Sr2TeH2 (I4/mmm) by PBEsol0 => theoretical band gap 2.97 eV
VCr3Se5S (P1) by r²SCAN (remark: doubtful: the gap is so narrow that the bands may be inverted) => hole mass (harmonic mean over directions) 0.199 m_e
CdZn2SSe2 (Cm) by Stillinger-Weber (force field) => shear modulus (Hill average) 33.41 GPa, Young's modulus (Hill average) 86.49 GPa, Poisson's ratio (Hill average) 0.294, longitudinal speed of sound in a polycrystal 4.726 km/s, transverse speed of sound in a polycrystal 2.551 km/s, elastic Debye temperature 296.6 K
Rb3AuI4 (Cmmm) by r²SCAN => volume 49.8 Å³/atom
V8Cr3W (C2/m) by HSE12s => theoretical band gap 0.00 eV
MoBr6 (R-3), P = 8 GPa by B1WC (remark: doubtful) => theoretical smallest direct gap 0.362 eV
SrCo2O3 (Cmmm) by GGA-PBEsol (remark: doubtful) => largest spin moment on one atom 1.161 μB
hcp gold (P63/mmc), uniaxial strain ∥ [11-20]: -0.5% by HSE12s => density of states within about 0.2 eV of the Fermi level 0.257 states/eV per atom, mean Fermi velocity 14.63 10⁵ m/s
Al3SnCu2 (Fmm2) by PET-OMat-S (machine-learned potential) => shear modulus (Hill average) 27.35 GPa, Young's modulus (Hill average) 73.36 GPa, highest zone-centre vibration of the computed cell 260.5 cm⁻¹, energy of mixing from Al2Cu and Sn2Cu in the I4/mcm structure 64.79 meV/atom, Poisson's ratio (Hill average) 0.341, longitudinal speed of sound in a polycrystal 4.539 km/s
8H-zinc monosulfide by PET-OMat-S (machine-learned potential) => lowest optical phonon at the zone centre (negative if imaginary) 33.89 cm⁻¹
MgZnIn (P-62m) by HSE => volume 20.5 Å³/atom
BaSrCrTaO6 (F-43m) by HSE (remark: not the ground state; without LO-TO splitting) => top optical phonon 848 cm-1
ScAlN2 (Pmmm) by r²SCAN => bulk modulus 237 GPa
LiTlO (R-3m) by rev-vdW-DF2 => shear modulus (Hill average) 19.12 GPa, Young's modulus (Hill average) 48.36 GPa, elastic constant C11 81.97 GPa, elastic constant C12 30.06 GPa, elastic constant C13 14.23 GPa
TaWIr6 (P-6m2) by rMS-RPBEl => energy of formation -0.54 eV/atom
TiAg3 (P63/mmc), -1% biaxial strain in the (0001) plane by r²SCAN-L => density of states within about 0.2 eV of the Fermi level 0.850 states/eV per atom, spin polarisation near the Fermi level 38.80 %, largest spin moment on one atom 1.047 μB